{"compound": "Ag₄Al₃", "space_group": "I4mm", "system": "substitutional Si impurity at the Al site (site 1 of 3), 1 in 15", "method": "PBEsol", "energy of substitution [eV]": 0.5}